DFT results

4H-SiC [P63mc], Sc on Si's site, 4H polytype, quasi-cubic (k) Si site, charge -1, no free-carrier scattering, 1e20 defects/cm³, averaged over directions; HSE06 (partly with r2SCAN force constants) + T-matrix and Boltzmann transport (remark: the same calculation in r2SCAN missed its lab check on dopants that give free carriers; the defect's scattering is probably a little low; from a small supercell, whose images affect the defect strongly); kL (T = 300 K, boundary scattering length 20 nm): 26.5 W/m-K; kL (T = 300 K, boundary scattering length 100 nm): 57.9 W/m-K; kL (T = 300 K, boundary scattering length 1000 nm): 106 W/m-K
H-passivated Si(001)-(2×1) with rebonded SB step edges, reaction BH3(g) + H* → BH2* + H2(g) (exchange with a surface group; the two bonds swap partners) at a surface Si atom that is rebonded to a step, cell cross-section 4.73 nm² parallel to the surface; HSE06-D3(BJ)//r2SCAN+rVV10 (remark: not checked against measurements; other bonds change too); energy of reaction between isolated reactants and isolated products: -0.79 eV; reaction energy ΔE, separated reactants → adsorbed products (before desorption): -0.87 eV; ΔE_des of the gaseous product: 0.08 eV
amorphous InGaZnO4 of low density (4.75 g/cm³), In atom (bonded to 5 O; 3.79 Å from the defect) at an O vacancy holding one H (charge -1; as H on metal; the missing O was bonded to 1 In, 2 Ga and 1 Zn; nearest metals Ga at 1.9 Å, Ga at 2.2 Å, In at 2.3 Å, Ga at 2.9 Å and Zn at 3.0 Å); r²SCAN (remark: not checked against measurements; a learned potential made the glass; metals trap two of the electrons, and in HSE06 such forms are almost never as stable as charge +1; without the cell's charged background, about 0.2 eV higher per unit of positive charge; with the core hole its sign may differ); initial-state ΔBE(In 1s) vs. the In mean in the defect-free film: -0.30 eV; initial-state In 1s core-level binding energy shift relative to the same atom in the defect-free structure: -0.47 eV
gas-phase ion-pair formation e⁻ + nHexNH2 → NH2CH2CH2CH2CH2⁺ (rearranged) + C2H5⁻ + e⁻, parent molecule: hexylamine; ωB97M-V//ωB97X-D3(BJ) (remark: not checked against measurements); thermodynamic threshold energy at 0 K: 9.06 eV
unsupported 6-cation-layer ZrO2 (100) slab cleaved from the monoclinic P21/c phase, 1 NH3(ads) per side per cell, cell area 28 Å²; r2SCAN+rVV10 (remark: not checked against measurements); effective coordination number (ECN) in cation layer 1 from the surface, top and bottom averaged: 5.8; effective coordination number (ECN) in cation layer 2 from the surface, top and bottom averaged: 6.7; effective coordination number (ECN) in cation layer 3 from the surface, top and bottom averaged: 6.7
the aqueous cleavage of the Al-O bond of [Al(OH)(H2O)4-OH2]²⁺ by water, 3 further explicit waters, in pure water, water exchange; PBE0-D3(BJ)/SMD//B3LYP-D4 (remark: this method missed its lab check; the change with temperature is unreliable; continuum solvation is poor at so high a charge; ωB97M-V's barriers on metals are below measured ones); log₁₀(k_TST/s⁻¹) per bond (pure H₂O, 80 °C): 8.2; log₁₀(k_TST/s⁻¹) per bond (pure H₂O, 160 °C): 9.3
nitrogen vacancy near the SiO2/GaN(1-100) interface, interface 2, 6.2 Å into GaN, 4×Ga coordination; HSE06 (remark: one site in one model; a metastable level; this method missed its lab check); vertical charge transition level above the GaN VBM (charge +2 → +1): 1.30 eV; Franck-Condon relaxation energy in charge state +1 after the vertical transition from +2: 0.95 eV; vertical charge transition level above the GaN VBM (charge +1 → +2): -0.41 eV; Franck-Condon relaxation energy in charge state +2 after the vertical transition from +1: 0.76 eV; ΔQ (+2/+1): 3.8 amu^½ Å
the aqueous equilibrium [Si(OH)4] + C3H6O3 ⇌ [Si(C3H5O3)(OH)3] + H2O, ligand, in any protonation state: L-lactate; r2SCAN-D4/SMD//B3LYP-D4 with no outer waters (remark: not checked against measurements, and ωB97M-V/SMD's mean absolute error on binding constants is 8.1 log units); log K at 25 °C: -2.7
InGaZnO4:Ge (R3m, 11.1% substitution on the Ga site, [Ge] = 1.4×10²¹ cm⁻³), crystalline, Ga and Zn in distinct layers, ordered neutral dopants, lattice constants fixed at pristine r2SCAN values, SOC neglected; TASK on r2SCAN geometries (remark: not checked against measurements); εF − εc for the undoped host with a jellium background at matched electron concentration: 1.262 eV
tetragonal Hf0.5Zr0.5O2 in P42/nmc with Gd at 12.5% and Ge at 6.25% of the cation sites and O vacancies at 3.12% of the O sites for charge neutrality, zero external stress, random alloy modelled by one Hf13Zr13Gd4Ge2O62 SQS; r²SCAN (remark: not checked against measurements); smallest pseudocubic lattice constant: 5.114 Å; intermediate edge length of the pseudocubic cell: 5.137 Å; longest edge of the pseudocubic cell: 5.188 Å
pristine (100) surface of TiN, tetrakis(dimethylamido)zirconium adsorbed on a full inhibitor layer of aniline (bound by aniline → C6H6N* + ½ H2; 4.5 per nm²), less one molecule per cell,, 1.78 nm² periodic slab, gas held at 10 Pa; transition-state theory on optB88-vdW//r2SCAN+rVV10 (remark: not checked against measurements; with estimated vibrations); log10 θ_mol,eq (fractional, non-reactive) at 250 °C: -6.4
Ge(100)-(2×1), with one OH and one H on each dimer, and every OH on the same side of the row, band of the Ge-H stretch of GeH bonded to three Ge (one mode per cell) at the reacting site before the step O-H* + Hf(NMe2)4 → O-Hf(NMe2)3* + HNMe2, 1.3 nm² cell; PBEsol (remark: not checked against measurements; rough, from few k-points); in-plane IR intensity per cell (x + y): 36 km/mol
D513 Cu2Al3(11-20) with 7.8 O atoms per nm², deposited at random and annealed, average of 2 samples, 142 Å² surface supercell; PBEsol + Boltzmann transport (remark: the same calculation in r2SCAN missed its lab check on pure metals; a wider cell would probably scatter more); surface diffuseness 1 − p (0 = fully specular): 0.691; dρ/d(1/t) per surface in the thick-film limit, averaged over transport directions: 18.60 μΩ cm nm; surface-scattering contribution to the resistivity–thickness product per surface, thick-film limit, current along [0001]: 21.77 μΩ cm nm; surface-scattering contribution to the resistivity–thickness product per surface, thick-film limit, current along [1-100]: 15.41 μΩ cm nm
wurtzite GaN [No. 186], H_i–As_N complex, charge +1, Cs symmetry, local vibrational mode: the 2nd highest of 4, a bend or wag of H across its bond to N; r²SCAN; harmonic wavenumber ν̃: 1153 cm^-1; harmonic frequency calculated in the 72-atom host supercell with one k-point: 1200 cm^-1; harmonic frequency with the defect's H replaced by D: 848 cm^-1; harmonic vibrational frequency with one ¹⁴N atom 1.03 Å from the defect's H replaced by ¹⁵N: 1151 cm^-1
Au [No. 225], isolated 0.62 nm thick (100) slab, thickness of 3 atomic planes; PBEsol + non-self-consistent spin-orbit coupling on rescaled r2SCAN geometries; Fermi-level DOS per atom: 0.339 states/(eV atom)
W (110), bare, HCOOH adsorbed, cell footprint 1.13 nm²; r2SCAN+rVV10; energy change on adsorption of the intact molecule (negative if bound): -2.10 eV
the aqueous cleavage of the Si-O bond of Si(OH)3-OSi(OH)3 (a cluster model of SiO2) by water (helped by NH4⁺), 3 further explicit waters, etchant at 1 mol/L, associative path; B3LYP-D4/C-PCM (remark: this method missed its lab check); ΔG at 25 °C from the lower to the upper of the two points defining the ωB97M-V barrier: 81.1 kJ mol⁻¹
(110) facet of ZnF2, reaction Zn* + 2 F* + HI(g) → Zn vacancy + ZnFI(g) + HF(g) at a top Zn atom (originally bonded to 5 F), simulation cell with a 1.65 nm² cross-section parallel to the surface; HSE06-D3(BJ)//r2SCAN+rVV10 (remark: r2SCAN+rVV10 missed its lab check on which materials etch); energy of the overall reaction per atom removed: 2.55 eV
SiO2 (amorphous, Si-CH3 surface density 4.1/nm²), reaction Mo(CO)6 → Mo(CO)5* + CO, cell footprint 1.45 nm²; ωB97M-V//r2SCAN+rVV10 (remark: not checked against measurements; may include the release of crowding strain; one patch of a glass that a learned potential made; the slab may have a lower form); energy of the adsorbed products relative to the separated reactants: 0.31 eV; ΔE, separated reactants → separated products: 0.51 eV; gaseous product desorption energy: 0.20 eV
bare Ru(0001), reaction [C5HF6O2]* + Hf(NMe2)4 → NMe2* + [C5HF6O2]Hf(NMe2)3* (Hf(NMe2)4 = tetrakis(dimethylamido)hafnium) at a full inhibitor layer of hexafluoroacetylacetone (enol) (bound by Hhfac → C5HO2F6* + ½ H2; 2.5 per nm²), 1.57 nm² cell, gas at 10 Pa; transition-state theory on rev-vdW-DF2//r2SCAN+rVV10 (remark: not checked against measurements; from a constrained structure, not a true saddle; the final products' energy is unknown; with estimated vibrations); base-10 logarithm of the per-site net rate in s⁻¹ at 150 °C, assuming no competing reactions: -34.5; base-10 logarithm of the per-site net rate in s⁻¹ at 250 °C, assuming no competing reactions: -29.2; base-10 logarithm of the per-site net rate in s⁻¹ at 350 °C, assuming no competing reactions: -25.6
O-site vacancy in 1:2 In:Ga amorphous oxide (cation atomic ratio), mean of O bonded to 1 In and 3 Ga; r²SCAN (remark: a learned potential made the glass; not checked against measurements); ΔE vs the average O site for the +2 charge state: -0.28 eV
the gas-phase dissociation InMe2F⁺ → InMe2 + F⁺; ωB97M-V//ωB97X-D3(BJ) (remark: not checked against measurements); dissociation energy D_0: 13.55 eV
CF2 adsorbed on bare MgO(100), coverage 0.71 per nm², intact; HSE06-D3//r2SCAN+rVV10 (remark: not checked against measurements; at best metastable, as a reacted form is lower in r2SCAN+rVV10); adsorption energy E_ads (negative = exothermic): -1.72 eV
bare (111)-oriented rhodium surface, O atom (bonded to C and Si, and to Rh of the surface; one of 3 alike) of intact adsorbed Si(OEt)4, adsorbed at a surface density of 1.01 × 10¹⁴ per cm²; r2SCAN ΔSCF on r2SCAN+rVV10 geometries (remark: its lab check passed, but had no case like this; the hole is probably overscreened in this small cell); binding energy Eb of the oxygen 1s level with respect to the Fermi energy after calibration to one experimental line: 532.86 eV